Calculated properties

When Sr2Ca2Pd3 (C2/m) is calculated with r2SCAN, the compression modulus is 36 GPa.
We ran r2SCAN on Cs4Zn3F10 (Cmce) and found that its compression modulus is 38 GPa.
We ran r2SCAN on Sr3Zn8In3 (Immm) and found that its compression modulus is 50 GPa.
When BaRh4S8 (C2/m) is calculated with r2SCAN, the compression modulus is 107 GPa.
We ran r2SCAN on CaCuSi2 (P2_1/m) and found that its compression modulus is 85 GPa.
We ran r2SCAN+rVV10 on C11H18EuI2N4O3 (P-1) and found that its compression modulus is 15 GPa.
We ran r2SCAN+rVV10 on BiSb2Te3 (P-3m1) and found that its compression modulus is 33 GPa.
We ran r2SCAN+U on Li3Ni2SbO6 (C2/m) and found that its compression modulus is 122 GPa.
We ran r2SCAN on Rh5Ga4Sn (P4/mmm) and found that its compression modulus is 197 GPa.
When Sr11InP9 (Iba2) is calculated with r2SCAN+rVV10, the compression modulus is 44 GPa.
When Gd2(C2O4)(HPO3)2·4H2O (P-1) is calculated with r2SCAN, the compression modulus is 45 GPa.
When ScPdIn5 (P4/mmm) is calculated with r2SCAN, the compression modulus is 74 GPa.
We ran r2SCAN+rVV10 on Ag2CdSnTe2Se2 (Fmm2) and found that its compression modulus is 47 GPa.
We ran r2SCAN+U on CaMg30FeO32 (P4/mmm) and found that its compression modulus is 164 GPa.
When ordered Ta0.5Nb0.5Au (Cmm2) is calculated with r2SCAN, the compression modulus is 178 GPa.
We ran r2SCAN+rVV10 on Cs3RbNa2As2 (P3m1) and found that its compression modulus is 15 GPa.
We ran r2SCAN on Rh3InPbS2 (R-3m) and found that its compression modulus is 105 GPa.
We ran r2SCAN on Co8Ir (I4/mmm) and found that its compression modulus is 213 GPa.
We ran r2SCAN+rVV10 on UAsTe (P4/nmm) and found that its compression modulus is 74 GPa.
When Y3Rh2PdIn3 (P-62m) is calculated with r2SCAN, the compression modulus is 103 GPa.
We ran r2SCAN+rVV10 on BaLa2S4 (Pnma) and found that its compression modulus is 55 GPa.
We ran r2SCAN+rVV10 on LaInTe2 (Amm2) and found that its compression modulus is 52 GPa.
We ran r2SCAN on Mn2FeAl (Pmmm) and found that its compression modulus is 96 GPa.
When Sc4Ir2ZnGa (R-3m) is calculated with r2SCAN, the compression modulus is 129 GPa.